CsLaCuTe$_{3}$ [C2/m, monoclinic] by r2SCAN+rVV10 -> calculated density 5.68 g cm⁻³, energy relative to competing phases 59 meV/atom, atomization energy per atom 3.93 eV/atom
SrHgGa [P6$_{3}$/mmc, hexagonal] by r2SCAN -> calculated density 7.42 g cm⁻³, energy relative to competing phases 54 meV/atom, atomization energy per atom 2.23 eV/atom, density of states at the Fermi energy 0.49 per eV per atom
Sc$_{2}$HfAu$_{4}$Al$_{2}$ [Amm2, orthorhombic], ISPIN = 1 by r2SCAN -> calculated density 11.15 g cm⁻³, atomization energy per atom 4.68 eV/atom, density of states at the Fermi energy 0.35 per eV per atom
monoclinic FeNbO4 [P2/c] by r2SCAN+U -> calculated density 5.38 g cm⁻³, energy relative to competing phases -19 meV/atom
BiCrO$_{3}$ (bismuth chromite) [Pnma, orthorhombic] by r2SCAN -> calculated density 8.83 g cm⁻³, energy relative to competing phases 22 meV/atom, atomization energy per atom 4.70 eV/atom [measured: BiCrO3 (perovskite, C2/c): density 8.715 g/cm³ (from unit-cell volume)]
GdTh$_{2}$Si$_{6}$ [P6/mmm, hexagonal] by r2SCAN -> calculated density 7.24 g cm⁻³, energy relative to competing phases 20 meV/atom, atomization energy per atom 5.48 eV/atom, density of states at the Fermi energy 0.45 per eV per atom
CeOs$_{4}$B$_{4}$ [P4$_{2}$/nmc, tetragonal] by r2SCAN -> calculated density 14.52 g cm⁻³, energy relative to competing phases 113 meV/atom, atomization energy per atom 7.16 eV/atom, density of states at the Fermi energy 0.26 per eV per atom
MnNi$_{3}$Be$_{2}$ [P4/mmm, tetragonal] by r2SCAN -> calculated density 7.10 g cm⁻³, energy relative to competing phases 7 meV/atom, atomization energy per atom 4.53 eV/atom, density of states at the Fermi energy 0.20 per eV per atom
ordered La$_{2}$Mg$_{0.5}$Zn$_{2.5}$ [P4/m, tetragonal] by PBE -> calculated density 5.77 g cm⁻³, energy relative to competing phases 63 meV/atom, atomization energy per atom 2.66 eV/atom, density of states at the Fermi energy 0.87 per eV per atom
EuIrGe$_{2}$ [Cmcm, orthorhombic] by r2SCAN -> calculated density 10.14 g cm⁻³, energy relative to competing phases 61 meV/atom, atomization energy per atom 4.93 eV/atom, density of states at the Fermi energy 0.57 per eV per atom
La$_{2}$Rh$_{2}$In [P4/mbm, tetragonal] by r2SCAN -> calculated density 8.50 g cm⁻³, atomization energy per atom 5.01 eV/atom, density of states at the Fermi energy 0.56 per eV per atom
MgPt$_{2}$O$_{4}$ [I4$_{1}$/a, tetragonal], ISPIN = 1 by r2SCAN -> calculated density 9.92 g cm⁻³, atomization energy per atom 4.71 eV/atom, density of states at the Fermi energy 0.46 per eV per atom